r2SCAN+rVV10 run on orthorhombic AgTeO₂(NO₃) in Pbcn, #60 finished: density = 5.38 g/cm³, energy above competing phases = 19 meV/atom, cohesive energy = 3.73 eV/atom